At the HSE06 level, the V_P-F complex near the interface of Al2O3 on In-terminated InP(001) (2.0 Å below interface 1 on the InP side, top Al2O3/cation-terminated InP(001) interface) (remark: one site in one model; includes a wider rearrangement of the stack; its depth differs with its charge; not checked against measurements) shows a fluorine binding energy (> 0 if bound) relative to the interstitial 9.1 Å within InP, E_F at mid-gap of InP of 1.78 eV and a ΔE_b (positive if bound) with respect to F_i 9.1 Å deep in the InP, E_F = E_CBM(InP) of 1.60 eV.